Computed values

- Al2In2NPAs2 [Pmm2, no. 25]: PET-OMAD-S (machine-learned potential) average volume per atom 20.9 Å3/atom
- yttrium platinum borocarbide [I4/mmm, no. 139]: PET-OMat-S (machine-learned potential) E_f -0.66 eV atom⁻¹
- Ti2Fe2Rh2SiAl [P-4m2, no. 115]: PET-OMat-S (machine-learned potential) average volume per atom 13.0 Å3/atom
- YAu4Cu2 [I4/mmm]: DFT-r2SCAN calculated energy band gap 0.00 eV
- AgCu2I4 [P-42m, no. 111], at 1 GPa: r²SCAN+rVV10 density of states N(E) averaged over approximately EF ± 0.2 eV 0.729 states/eV per atom
- Y3As2 [R-3m]: MACE-MPA-0 (machine-learned potential) average volume per atom 27.9 Å3/atom
- tetragonal SrZrO3 [I4/mcm]: DFT-PBEsol calculated direct band gap 3.732 eV
- AgCu4NiSn2 [Pm], +2% biaxial strain in the (010) plane: DFT-PBEsol density of states N(E) averaged over approximately EF ± 0.2 eV 0.395 states/eV per atom, ΔE vs. the undeformed cell 5.270 meV atom⁻¹, mean biaxial stress (tension positive) 2.910 GPa
- GdCoPbSi2 [Aem2, no. 39], at 7.5 GPa: PET-OMat-S (machine-learned potential) average volume per atom 18.0 Å3/atom
- C4H4GaI3N2 [P-1, no. 2], +1.6% biaxial strain in the (001) plane: rVV10 (remark: doubtful) hole conductivity effective mass (directional harmonic mean) 1.875 m₀
- Mn3Fe3Co2Ni2 [P4mm, no. 99], -0.75% biaxial strain in the (001) plane: MEAM (force field) ΔE vs. the undeformed cell 0.809 meV atom⁻¹, mean biaxial stress (tension positive) -1.499 GPa
- Ga2PN [Amm2, no. 38]: DFT-r2SCAN (remark: doubtful: it includes the strain energy of another functional's geometry) E_f -0.03 eV atom⁻¹